DFT results

At the r2SCAN+rVV10 level, the reaction O(surface) + F2(g) → 2 F(surface) + 1/2 O2(g) on pristine monoclinic HfO$_2$($\bar{1}$11) slab after swapping 10.7 O atoms per nm² for 2 F atoms each (1.31 nm² surface cell) (remark: not checked against measurements; a rebuilt layer, which a real surface needn't reach) shows an average reaction energy from zero to this coverage of -4.83 eV.
According to RPBE, a 2-atom zinc nucleus on clean TiN(111) (Ti-terminated) (most stable configuration found, no reaction with the surface) (remark: the same calculation in r2SCAN+rVV10 missed its lab check; the slab's magnetism may be an artefact) has an energy gain per atom on clustering of isolated adatoms (positive if clustering is favorable) of 0.04 eV, a single-atom removal energy, referenced to an isolated adatom on the surface of 0.08 eV, a ΔE per atom relative to bulk metal of -0.51 eV and a per-atom atomization energy of the supported cluster, to free atoms and the bare surface of 1.25 eV.
At the r2SCAN + Landauer transport level, an Ta-terminated rock-salt TaN(111) barrier layer of 7 atomic planes between fcc Al(111) leads (layers given from bottom to top, coincidence supercell of 16:13:16 surface cells, strain ≤ 0.5%, close-packed directions rotated by 14° then 14° from one crystal to the next, both leads in the same orientation) (remark: this method missed its lab check on sharp joins of pure metals; an idealized interface; a lower structure may exist) shows an area-specific resistance of 3.02 fΩ m², a mean probability of electron backscattering at the interface of 81.0 % and a Landauer conductance per unit cross-sectional area of 0.2680 ×10¹⁵ S/m².
At the r2SCAN+rVV10 level, Co-substituted m-phase HfO$_2$ (P21/c) with a Co cation fraction of 9.38% and a compensating O-vacancy fraction of 4.69% (zero pressure, one Hf$_{29}$Co$_3$O$_{61}$ SQS) shows a density of 9.651 g/cm3 and an effective polar-mode frequency of 345 cm^-1.
At the r2SCAN on r2SCAN+rVV10 geometries level, a surface Si atom (bonded to 2 Si, and to N of the adsorbate; 3.4 Å below the adsorbate-free surface's top heavy atom) beside reacted NF3 (split into N (on Si) and 3 × F (on Si)) on Cl/Si(100)-(2×1) (1 ML, one Cl per dimer atom) (adsorbed at a surface density of 0.85 × 10¹⁴ per cm²) (remark: other products may be lower) shows a Bader charge on Si in the ground state of 1.11 e and a net Bader charge of the core-ionized silicon atom, core-hole charge included of 0.32 e.
At the ωB97M-V//r2SCAN+rVV10 level, OH adsorbed on dried amorphous SiO2, with strained, exposed Si and 1.4 free OH per nm² (molecularly adsorbed at 0.69 per nm²) (remark: the same calculation in r2SCAN+rVV10 missed its lab check; one small patch, and a learned potential made the glass; the surface is metastable, as it has a lower form) shows an adsorbate binding energy E$_b$ (more negative = stronger binding) of -1.51 eV.
According to r2SCAN+rVV10, a β-Ga$_2$O$_3$(100) slab in vacuum (6 cation layers, bulk space group C2/m) (indices in the a, b, c = 12.2, 3.0, 5.8 Å setting, adsorbate-free) (remark: not checked against measurements; the k-mesh can miss a band edge) has a mean ionization potential (IP) of the top and bottom surfaces of 7.34 eV, an average electron affinity (EA) of the top and bottom surfaces of 4.44 eV and a calculated band gap E$_g$ (counting any surface states) of 2.90 eV.
According to RPBE//rev-vdW-DF2, the elementary step Al(C$_2$H$_5$)$_3$Br* → Al(C$_2$H$_5$)$_2$Br* + C$_2$H$_5$* on Al-terminated γ-phase TiAl(110) (remark: this method puts whole depositions too far uphill) has a surface reaction energy ΔE, each adsorbate in its own cell of -0.30 eV.